DFT results

triclinic C20H18I4N4O2 (space group P-1) was studied in HSE06 hybrid DFT, where its calculated band gap equals 0.83 eV.
tetragonal V2CsOS2 (space group P4/mmm) was studied in r2SCAN meta-GGA, where its elastic constant (C11) equals 199 GPa, its elastic constant (C12) equals 39.4 GPa, its elastic constant (C13) equals 19.8 GPa, its elastic constant (C33) equals 64.5 GPa, its elastic constant (C44) equals 26.7 GPa and its elastic constant (C66) equals 52.7 GPa.